Computed values

Task: estimate the ωB97X-D3(BJ) result for the product complex of the gas-phase abstraction Rh(Me-amd)(CO)2 + O → Rh(CH3NC(CH3)NCH2)(CO)2 + OH (triplet; Me-amd: N,N'-dimethylacetamidinate).
Answer: S − S(separated reactants) at 298 K and 1 bar -98.2 J/(mol K), Rh–O distance for the extra bond between the two reactants 2.06 Å, Mayer bond order for the additional inter-reactant Rh-O bond 0.81, Σq_Hirshfeld (atoms of reactant 1) 0.46 e and fragment spin population of reactant 1 1.78